DFT results

ordered SrNi$_{2}$Sb$_{1.5}$As$_{0.5}$ (P$\bar{4}$m2) by r2SCAN → nearest-neighbour bond length d(Ni–As) 2.50 Å, nearest-neighbour bond length d(Ni–Sb) 2.50 Å, nearest-neighbour bond length d(Sr–Sb) 3.35 Å
Hg2Co3O8 (P-1) by r2SCAN+U → nearest-neighbour bond length d(Co–O) 1.79 Å, nearest-neighbour bond length d(Hg–O) 2.23 Å
CaPa$_{2}$S$_{6}$ (P$\bar{3}$1m) by r2SCAN+rVV10 → nearest-neighbour bond length d(Pa–S) 2.64 Å, nearest-neighbour bond length d(Ca–S) 2.89 Å
Sc$_{5}$HfGa$_{6}$ (Immm) by r2SCAN → nearest-neighbour bond length d(Sc–Ga) 2.86 Å, nearest-neighbour bond length d(Hf–Ga) 2.89 Å
LaIr$_{2}$In$_{7}$ (I4/mmm) by r2SCAN → nearest-neighbour bond length d(Ir–In) 2.70 Å, nearest-neighbour bond length d(La–In) 3.27 Å
TlBa$_{2}$OsO$_{6}$ (C2/m) by r2SCAN → nearest-neighbour bond length d(Os–O) 1.86 Å, nearest-neighbour bond length d(Ba–O) 2.63 Å, nearest-neighbour bond length d(Tl–O) 2.63 Å
Rh7Pt4Ga (P-1) by r2SCAN → d$_{NN}$(Rh–Rh) 2.63 Å, nearest-neighbour bond length d(Pt–Ga) 2.66 Å, nearest-neighbour bond length d(Rh–Pt) 2.67 Å, nearest-neighbour bond length d(Rh–Ga) 2.69 Å, d$_{NN}$(Pt–Pt) 2.70 Å
CaZn$_{2}$Si$_{2}$ (P4/nmm) by r2SCAN → nearest-neighbour bond length d(Zn–Si) 2.38 Å, nearest-neighbour bond length d(Ca–Si) 3.16 Å